Calculated properties

Formula  Symmetry  System  Theory  Remark  Result
amorphous In-Ga oxide (In:Ga = 2:1)  -  In atom (neighbours O at 2.14, 2.17, 2.17, 2.22 and 2.38 Å; H at 1.89 Å; nearest metal Ga at 3.13 Å; 1.89 Å from the defect) at interstitial H (charge -1; as H on metal; nearest metals In at 1.9 Å, In at 2.3 Å, Ga at 3.0 Å, Ga at 3.1 Å and In at 3.2 Å)  HSE06 on r²SCAN geometries  such values missed their lab check, which had only other elements; a learned potential made the glass; usually not the lowest form at this charge  quadrupole coupling C_Q of ¹¹⁵In 191 MHz; field-gradient asymmetry η 0.75
Si(OEt)4 adsorbed on GaN(0001), with OH on three in four of the top Ga atoms and H2O on the rest  -  coverage 0.95 per nm², intact  r²SCAN+rVV10  the slab has an unscreened polarization field; the surface is metastable, as it has a lower form  shortest hydrogen bond (O-H···O, from the surface's H to the acceptor) 1.67 Å; largest change in Si-O bond length on adsorption 0.022 Å; largest change in C-O bond length on adsorption 0.022 Å
alpha-quartz SiO2(0001) carrying 9.7 geminal silanols per square nanometre  -  band of the Si-O stretch of OH bonded to Si (mixed with the antisymmetric Si-O stretch of OH bonded to Si; the higher in wavenumber of 2 such; 3 modes per cell) at the reacting site after the step O-H* + HfCl4 → O-HfCl3* + HCl, lateral cell size 1.4 nm²  PBEsol  the product may have lower forms  mean length of the stretching bonds 1.619 Å
amorphous mixed oxide of indium, gallium and zinc in the atomic proportions 2:3:1  -  Zn atom (bonded to 5 O; 2.32 Å from the defect) at interstitial H (charge +1; as a hydroxyl; nearest metals Zn at 2.3 Å, Zn at 2.4 Å, Ga at 2.4 Å, Ga at 2.5 Å and In at 3.0 Å)  LAK on r²SCAN geometries  such values missed their lab check; a learned potential made the glass  quadrupole coupling C_Q of ⁶⁷Zn 16.2 MHz
diamond(111) with complete H termination of the top C atoms, one H each  -  ordered monolayer of the alkene C20H40 (C-H* + R-CH=CH2 → C-CH2CH2R*, R = octadecyl), areal density 3.65 nm⁻², 1-molecule supercell  rev-vdW-DF2  this kind of calculation missed its lab check; such changes were mostly too negative  change in work function on coating (the step in the vacuum level, with no band bending) -0.39 eV
[Co(C6H15NO3)(H2O)2]2+ in water  -  distorted octahedral, quartet, ligand bound by 3 alcohol OH and 1 amine N, protonated at coordinated alcohol O ×3; ligand, in any protonation state: triethanolamine  ωB97M-V/SMD//B3LYP-D4 with no outer waters  -  lowest Wiberg bond order from Co to the ligand's alcohol OH 0.15; highest Wiberg bond order from Co to the ligand's alcohol OH 0.17; Wiberg bond order from Co to the ligand's amine N 0.19; lowest Wiberg bond order from Co to water 0.13; highest Wiberg bond order from Co to water 0.17
bare β-Ga2O3(010)  -  reaction Ga(SCH3)* + CH3SH(g) → Ga(SCH3)2* + H* (on O) at a top Ga atom (originally bonded to 3 O), 1.37 nm² cell  HSE06-D3(BJ)//r²SCAN+rVV10  not checked against measurements; a state may be metastable; the surface is metastable, as it has a lower form  reaction energy of the ligand's uptake -2.85 eV
short-circuited TiN(111)/Al0.67Sc0.33N(0001)/TiN(111) capacitor with a wurtzite film and Ti-terminated electrodes  -  8 cation planes thick, ordered alloy with zigzag chains of the rarer cation, rock-salt TiN strained to fit the film, single domain, with 1/3 O added for each outermost cation at its top interface, at the bottom electrode  spin-polarized r²SCAN+rVV10 on geometries relaxed without spin  the same calculation in r2SCAN+rVV10 missed its lab check; the electrode is strained by up to 5.6%; an interface reacted; sensitive to spin; carriers spilled into the film in r2SCAN+rVV10, so barriers and fields reflect a pinned band edge, not the interface; includes any change in the interface's bonding  change in the electron barrier on polarization switching (pointing away from the electrode minus toward it) -1.15 eV
gas-phase reaction Al(CH3)(NH2)Cl + NH3 → Al(NH2)2Cl + CH4  -  -  PW6B95-D3(BJ)//ωB97X-D3(BJ)  the same calculation in ωB97M-V missed its lab check on activation energies  activation enthalpy at 298 K (from separated reactants, singlet path) 34.2 kJ/mol
gaseous Sn(OAc)  -  name: (acetato)tin  G0W0@ωB97X-D3(BJ)//ωB97X-D3(BJ)  not checked against measurements  binding energy of occupied level 7 (counted from the highest, with levels of like energy grouped) 14.4 eV; binding energy of occupied level 8 (counted from the highest, with levels of like energy grouped) 14.7 eV; binding energy of occupied level 9 (counted from the highest, with levels of like energy grouped) 16.2 eV; binding energy of occupied level 10 (counted from the highest, with levels of like energy grouped) 16.6 eV; binding energy of occupied level 11 (counted from the highest, with levels of like energy grouped) 18.8 eV; binding energy of occupied level 12 (counted from the highest, with levels of like energy grouped) 24.4 eV
surface step SiH3N(CH3)2(ads) → N(CH3)2(ads) + SiH3(ads) on Ni/Si-terminated NiSi(111) with a preadsorbed iPr-amd coverage of 1.3 nm⁻²  -  1.54 nm² cell, iPr-amd: N,N'-diisopropylacetamidinate  harmonic transition-state theory on r²SCAN+rVV10//rev-vdW-DF2  the same calculation in rev-vdW-DF2 missed its lab check on clean surfaces' barriers; an adsorbed state may be short-lived; only an estimate, as no saddle converged; may be too fast, as any rise to the separated fragments isn't counted  log10 of the forward rate constant in s⁻¹ (200 °C) 12.3; log10 of the forward rate constant in s⁻¹ (300 °C) 12.4; log10 of the forward rate constant in s⁻¹ (400 °C) 12.5
MoO2I2 on NH/Mo(321) at a precoverage of 12.6 NH/nm²  -  simulation cell of 1.11 nm² in the surface plane  RPBE//rev-vdW-DF2  the same calculation in rev-vdW-DF2 missed its lab check on clean surfaces; it may split as it lands  adsorption energy (negative if bound) -2.26 eV
Cr(001)/P4mm-PbZr0.5Ti0.5O3(001)/Cr(001) junction in short circuit  -  16 cation planes thick, ending in (Zr,Ti)O2 below and PbO above, ordered alloy, bcc Cr strained to fit the film, abrupt single-domain model, polarized toward the top interface  RPBE on r²SCAN+rVV10 geometries  not checked against measurements; sensitive to spin; a band edge may be pinned at the Fermi level  out-of-plane electric field in the film (negative if it opposes the polarization) -0.5 MV/cm
amorphous Hf2Si2O5N2  -  reaction Hf-N + H2 → Hf-H + H-N of one molecule with one Hf-N bond, at the bond with the lowest transition state found  r²SCAN+rVV10  barely checked against measurements; a learned potential made the glass; probably about 0.2 eV too low, to judge by coupled cluster on molecules; the search is unsure in glasses with a metal; not counting bonds whose product is barely a minimum; the attacked bond doesn't fully break  activation barrier (from the molecule's lowest state beside the bond) 0.42 eV
CHCCHCHC* dissociation into CHCCH* + CHC* on the nitrogen-terminated (10-11) surface of ε-TaN  -  -  harmonic transition-state theory on RPBE//rev-vdW-DF2  the barrier may be far too high, as the path may not begin at the reactant's lowest pose  log10 of the forward rate constant in s⁻¹ (200 °C) 2.8; log10 of the forward rate constant in s⁻¹ (300 °C) 4.8; log10 of the forward rate constant in s⁻¹ (400 °C) 6.2; log10 of the backward rate constant in s⁻¹ (300 °C, per site at unit coverages) 3.1
dissociation of adsorbed Ir(cod)(Cp) into adsorbed Ir(cyclo[CCHCHCHCH])(cod) and adsorbed H on Ir(100)  -  cod: 1,5-cyclooctadiene  rev-vdW-DF2  -  C-H distance in the transition state (breaking bond) 1.36 Å; magnitude of the transition state's imaginary frequency (rigid slab) 323 cm-1; net Bader charge on the adsorbate in the transition state 0.36 e; zero-point correction to the forward barrier -0.09 eV
alpha-AlF3 (01-12), 6-fold coordinated site  -  ligand transfer F* + HCOOH → HCOO* + HF, which hands HCOO to a top Al atom (originally bonded to 6 F), lateral cell area of 1.92 nm²  HSE06-D3(BJ)//r²SCAN+rVV10  not checked against measurements  adsorption energy before reaction (negative if bound) -2.02 eV; reaction energy (from the separated reactants to the separated products) -1.06 eV
interstitial oxygen near the interface between amorphous HfO2 and the underlying amorphous In2O3  -  d = 2.4 Å from interface 1 (a-HfO2 side), Hf_1O_2 neighbour shell at q = +2, Hf_2In_2 at q = -2  HSE06  one site in one model; the glass itself may hold the carrier; the defect moves or rebonds away from this site; its depth differs with its charge; this method missed its lab check  transition level above valence band of amorphous In2O3 (+2/+1) 0.51 eV; transition level below conduction band of amorphous In2O3 (+2/+1) 1.52 eV; transition level above valence band of amorphous HfO2 (+2/+1) 0.81 eV; transition level below conduction band of amorphous HfO2 (+2/+1) 4.75 eV
pristine cobalt (0001) substrate  -  surface Co atom (bonded to 9 Co, and to Cl and Ti of the adsorbate; 0.1 Å above the adsorbate-free surface's top heavy atom; one of 2 alike) beside the adsorbed product of the step TiCl3* → TiCl2* + Cl* (earlier: TiCl4 dissociates at its bond to Cl), coverage 1.19 × 10¹⁴ cm⁻²  PBEsol ΔSCF on r²SCAN+rVV10 geometries  its lab check passed, but had no case like this; its calibration, in a metal, may not carry over; the product may have lower forms; about the mean of a spin-split line  core-level Co 2p3/2 binding energy (from the Fermi level, calibrated to one measured line) 778.21 eV
elementary step SiH3I* + * → SiH3* + I* on Mo5Si3(110) with Si termination  -  -  RPBE//rev-vdW-DF2  not checked against measurements  reaction energy (each species adsorbed separately) -1.08 eV
Si–N bond rupture upon H3PO4 attack on the silicon nitride model compound Si(NH2)3-NH2 in aqueous media  -  1 M etchant, no further explicit water, associative pathway, an alternative to the lowest one found  LC-ωPBE-D3(BJ)/SMD//B3LYP-D4  this method missed its lab check; ωB97M-V's Si-N barriers are far below those from measured etch rates  Gibbs energy barrier at 25 °C (largest rise from the reactants or any minimum reached first) 40.2 kJ/mol
clean GaAs(110)  -  reaction PH3(g) → PH2* + H* (dissociative adsorption; PH2 goes to the Ga atom and H to the Sb atom) at two bonded surface atoms (bare Ga and bare Sb), 1.35 nm² cell  r²SCAN+rVV10  not checked against measurements  adsorption energy before reaction (negative if bound) -0.81 eV; reaction energy (from the separated reactants to the product) 0.08 eV
complex formation step Ba(H2O)9²⁺ + F⁻ ⇄ BaF(H2O)7⁺ + 2 H2O in aqueous medium  -  -  r²SCAN-D4/SMD//B3LYP-D4 with 12 explicit outer waters  the same calculation in ωB97M-V/SMD missed its lab check; the method's mean absolute error on like measurements is 2.9 log units  log10 of the binding constant at 25 °C 3.2
surface step CHCHCHCHCO* + O* → CCHCHCHCO* + OH* on the (111) face of platinum  -  -  harmonic transition-state theory on r²SCAN+rVV10//rev-vdW-DF2  the same calculation in rev-vdW-DF2 missed its lab check on barriers  log10 of the forward rate constant in s⁻¹ (200 °C, per site at unit coverages) -2.7; log10 of the forward rate constant in s⁻¹ (300 °C, per site at unit coverages) 0.1; log10 of the forward rate constant in s⁻¹ (400 °C, per site at unit coverages) 2.1; log10 of the backward rate constant in s⁻¹ (300 °C, per site at unit coverages) -0.6
(0001) surface of β-Si3N4 bearing 6.0 NH2 and 6.0 NH per square nanometer  -  band of the symmetric N-H stretch of weakly hydrogen-bonded NH2 bonded to Si (3 modes per cell) at the reacting site before the step N-H* + Mo(NtBu)2(NMe2)2 → N-Mo(NtBu)2(NMe2)* + HNMe2, lateral cell size 1.5 nm²  r²SCAN+rVV10  such values missed their lab check in r2SCAN+rVV10  harmonic wavenumber (intensity-weighted mean) 3498 cm-1; harmonic wavenumber with D in place of H 2529 cm-1
H-free amorphous silicon oxycarbide with 9 at.% C (Si42C10O64 model)  -  reaction Si-O + CH3OH → Si-OCH3 + H-O of one molecule with one Si-O bond, at a typical Si–O–Si linkage of 129°, breaking bond 1.66 Å, target Si bonded to 3 O and 1 C, leaving O to 2 Si  r²SCAN+rVV10  this method missed its lab check on reaction energies; the glass is a bond-switching model  free energy of reaction (each gas at 1 bar, 25 °C) 1.25 eV; free energy of reaction (each gas at 1 bar, 400 °C) 1.96 eV; free energy of reaction (each gas at 1 bar, 900 °C) 2.84 eV
pristine tungsten (110) substrate  -  surface W atom (bonded to 10 W, and to Cl of the adsorbate; level with the adsorbate-free surface's top heavy atom; one of 6 alike) beside reacted InCl3 (split into In (on W) and 3 × Cl (on W)), coverage 0.88 × 10¹⁴ cm⁻²  r²SCAN on r²SCAN+rVV10 geometries  other products may be lower  Bader charge of W (ground state) 0.11 e; Bader charge of W (with the core hole, counting its charge) -0.45 e; range of the initial-state W 4f7/2 shifts over the like atoms (highest less lowest) 0.10 eV
reaction Ru(PhEt)(chd)* + O* → Ru(cyclo[C(CH2CH2)CHCHCHCHCH])(chd)* + OH* on Ru(10-15)  -  PhEt: ethylbenzene, chd: 1,3-cyclohexadiene  harmonic transition-state theory on RPBE//rev-vdW-DF2  a bond is so stretched that an adsorbate may be little more than its pieces; an adsorbate's ring lies on the surface, and has nearly left its metal  log10 of the forward rate constant in s⁻¹ (200 °C, per site at unit coverages) -12.0; log10 of the forward rate constant in s⁻¹ (300 °C, per site at unit coverages) -7.9; log10 of the forward rate constant in s⁻¹ (400 °C, per site at unit coverages) -5.0
HfSiO4  I41/amd  Y on Hf's site next to interstitial H, charge +1, spin 1/2, about C1 symmetry, nucleus: H with 1 O at 0.99 Å and 1 Y at 2.62 Å, part of the defect, 2.61 Å from the atom with the most spin  DD-PBE0 on HSE06 geometries  -  isotropic ¹H hyperfine coupling a 0.08 MHz; axial ¹H hyperfine coupling b (A∥ = a + 2b) 2.90 MHz; net spin on the atom (in its Voronoi cell) 0.001 electrons
F on Se's site in free-standing monolayer WSe2 (2H) under 2% biaxial compression  -  -  r²SCAN+rVV10 + spin-orbit coupling  such values missed their lab check  transition level above valence band (+1/0) 0.64 eV; transition level below conduction band (+1/0) 0.78 eV; transition level relative to the vacuum level (+1/0) -4.39 eV; transition level above valence band (0/-1) 1.35 eV; transition level below conduction band (0/-1) 0.07 eV; transition level relative to the vacuum level (0/-1) -3.67 eV
amorphous Ga-Zn-O with Ga:Zn = 1:5  -  Zn atom (bonded to 3 O; to 4 O without the defect; 2.02 Å from the defect) at an O vacancy (charge 0; the missing O was bonded to 4 Zn; nearest metals Zn at 1.6 Å, Zn at 1.7 Å, Zn at 1.7 Å, Zn at 2.0 Å and Zn at 3.1 Å)  HSE06 on r²SCAN geometries  such values missed their lab check; a learned potential made the glass  quadrupole coupling C_Q of ⁶⁷Zn 38.2 MHz
(-111) surface of monoclinic HfO2, hydroxylated with 2.3 terminal and 2.3 bridging OH per nm²  -  reaction O-H* + O-Mg(C5H5)* → (O)2Mg* + CpH (later ligand exchange; following O-H* + MgCp2 → O-Mg(C5H5)* + CpH; the grafted Mg is bonded to two O and one OH of the surface), periodic cell with a 1.31 nm² cross section  HSE06-D3(BJ)//r²SCAN+rVV10  -  calculated gap of the thin slab with its surface states (before the step) 4.50 eV; highest occupied level of the slab (before the step, relative to vacuum) -6.25 eV; lowest unoccupied level of the slab (before the step, relative to vacuum) -1.75 eV; calculated gap of the thin slab with its surface states (at the transition state) 4.61 eV; calculated gap of the thin slab with its surface states (after the step, with any gaseous product gone) 4.90 eV; highest occupied level of the slab (after the step, with any gaseous product gone, relative to vacuum) -6.47 eV